{"formula": "Ti6AgBi", "sg": "Amm2", "xc": "DFT (r2SCAN)", "nearest neighbours (Ti–Ti) [Å]": 2.75, "nearest neighbours (Ti–Ag) [Å]": 2.83, "nearest neighbours (Ti–Bi) [Å]": 2.89}
{"formula": "Na3In3GeI8", "sg": "R-3m", "xc": "r²SCAN+rVV10", "nearest neighbours (Ge–I) [Å]": 3.05, "nearest neighbours (Na–I) [Å]": 3.18, "nearest neighbours (In–I) [Å]": 3.44}
{"formula": "LaY2Si4", "sg": "Immm", "xc": "DFT (r2SCAN)", "nearest neighbours (Si–Si) [Å]": 2.39, "nearest neighbours (Y–Si) [Å]": 2.95, "nearest neighbours (La–Si) [Å]": 3.17}
{"formula": "TiRu4Ga3", "sg": "I4/mmm", "xc": "DFT (r2SCAN)", "nearest neighbours (Ru–Ga) [Å]": 2.58, "nearest neighbours (Ti–Ru) [Å]": 2.63}
{"formula": "Sc4NbGa3", "sg": "I4/mcm", "xc": "DFT (r2SCAN)", "nearest neighbours (Ga–Ga) [Å]": 2.62, "nearest neighbours (Nb–Nb) [Å]": 2.62, "nearest neighbours (Nb–Ga) [Å]": 2.77, "nearest neighbours (Sc–Ga) [Å]": 2.87}
{"formula": "Cs2Mg(SeO4)2·6H2O", "sg": "P21/c", "xc": "DFT (r2SCAN)", "nearest neighbours (H–O) [Å]": 0.98, "nearest neighbours (Se–O) [Å]": 1.64, "nearest neighbours (Mg–O) [Å]": 2.05, "nearest neighbours (Cs–O) [Å]": 3.06}
{"formula": "Hf2ZrPd3", "sg": "Cmmm", "xc": "DFT (r2SCAN)", "nearest neighbours (Hf–Pd) [Å]": 2.80, "nearest neighbours (Zr–Pd) [Å]": 2.83}
{"formula": "Zr6Cu5Ga", "sg": "Immm", "xc": "DFT (r2SCAN)", "nearest neighbours (Zr–Cu) [Å]": 2.79, "nearest neighbours (Zr–Ga) [Å]": 2.86}